Calculated properties

nitrosyl fluoride (Pnma, orthorhombic) by r2SCAN+rVV10 → bulk elastic modulus 8 GPa